* gas-phase dissociative electron attachment e⁻ + Mo(EtCp)H2 → MoH2 + EtCp⁻: PBE0-D3(BJ)//ωB97X-D3(BJ) (remark: not checked against measurements) thermochemical threshold energy at 0 K 1.74 eV
* Mg-substituted polar orthorhombic HfO2 with Mg on 3.12% of cation sites and 1.56% of the O sites vacant to compensate it, uniform cation-plane-crossing switching path through Pbcm (oxygen crosses), (111) film, ε_biax = +2%, one quasirandom Hf31MgO63 cell: r²SCAN+rVV10 mean travel of the anions relative to the cations 0.747 Å, effective charge of an anion over its travel -2.02 e
* bare W(110) surface, reaction Mo(CO)6 → Mo(CO)5* + CO* at a full inhibitor layer of acetylacetone (enol) (bound by Hacac → C5H7O2* + ½ H2; 2.7 per nm²), less one molecule per cell,, surface cell area 1.48 nm², p = 10 Pa: transition-state theory on r²SCAN+rVV10 (remark: not checked against measurements; with estimated vibrations) Arrhenius activation energy of the reaction from the adsorbed state (250 °C) 0.55 eV, log10 of the prefactor of the reaction from the adsorbed state in s⁻¹ (250 °C) 13.1, log10 of the rate constant of the reaction from the adsorbed state in s⁻¹ (250 °C) 7.8, log10 of the reverse rate constant in s⁻¹ (250 °C) 12.5, log10 of the forward rate per site in s⁻¹, ignoring the reverse reaction (250 °C) 4.2
* gaseous 1,2,4,5-C6H2F4⁺, doublet, cation of: 1,2,4,5-tetrafluorobenzene: ωB97X-D3(BJ) C-F bond length 1.295 Å, shortest C-C bond length 1.379 Å, longest C-C bond length 1.451 Å, C-H bond length 1.084 Å